SCAN predicts that HfZrTiN3 (space group P3m1) (remark: doubtful: it includes the strain energy of another functional's geometry) has a formation energy of -1.96 eV per atom.
DFT-PBE gives ordered AlP0.25Sb0.75 (space group Amm2, no. 38) a formation energy of -0.22 eV per atom.
DFT (LDA) predicts that Ca2F12TaY (space group C222, no. 21) has a formation energy of -4.07 eV per atom.
DFT-PBE predicts that half-Heusler GeHfPt has a formation energy of -0.98 eV per atom.
DFT-PBEsol predicts that FH2In (space group P4/mmm, no. 123) has a formation energy of -0.62 eV per atom.
PET-OMAD-S+D3(BJ) (machine-learned potential) gives ordered W0.25Mo0.75S2 (space group Pmm2, no. 25) a formation energy of -1.08 eV per atom.
DFT-PBE predicts that HfMoN2 (space group P-6m2, no. 187) has a formation energy of -0.90 eV per atom.
DFT-PBE predicts that S4SnZr (space group P3m1, no. 156) (remark: doubtful: it includes the strain energy of another functional's geometry) has a formation energy of -0.95 eV per atom.
MACE-MPA-0 (machine-learned potential) gives ordered Mg0.4Hg0.2Zn0.4O (space group R3m, no. 160) a formation energy of -1.77 eV per atom.
PET-OMat-S (machine-learned potential) predicts that La2NP (space group P4/mmm, no. 123) has a formation energy of -1.22 eV per atom.
DFT-PBEsol gives Mo3W4 (space group I4mm, no. 107) a formation energy of 0.37 eV per atom.
PW91 gives CGe2Pb3 (space group P3m1, no. 156) a formation energy of 0.77 eV per atom.
vdW-DF predicts that MoSe4V (space group Cmmm, no. 65) (remark: doubtful: it includes the strain energy of another functional's geometry) has a formation energy of -0.37 eV per atom.
DFT-PBE gives Mg2Cu3Zn (space group R-3m) a formation energy of -0.18 eV per atom.
DFT-r2SCAN gives Ca2WTeO8 (space group I-4) a formation energy of -2.42 eV per atom.
PET-OMat-S (machine-learned potential) gives EuGe3Pt (space group I4mm, no. 107) a formation energy of -0.66 eV per atom.
r2SCAN+D3(BJ) predicts that AsB2N (space group Amm2, no. 38) has a formation energy of 0.07 eV per atom.
SevenNet-0 (machine-learned potential) predicts that Ca2O6SnTi (space group P4/mmm, no. 123) has a formation energy of -2.61 eV per atom.
PET-OMAD-S+D3(BJ) (machine-learned potential) gives YGaN2 (space group Pmc21) a formation energy of -1.11 eV per atom.
DFT-PBE predicts that Co3Ir2Si10 (space group C2/m, no. 12) (remark: doubtful: it includes the strain energy of another functional's geometry) has a formation energy of -0.46 eV per atom.
DFT-r2SCAN predicts that CdLi2Si2Sn (space group R3m, no. 160) (remark: doubtful: it includes the strain energy of another functional's geometry) has a formation energy of -0.10 eV per atom.
PBE+U gives Eu2Cu9Mn3As7 (space group Pm) a formation energy of -0.29 eV per atom.
RPBE predicts that ordered Zr0.5Ti0.5Si (space group Pmmn, no. 59) has a formation energy of -0.53 eV per atom.
DFT-PBE predicts that As2HfMg (space group R-3m, no. 166) has a formation energy of -0.77 eV per atom.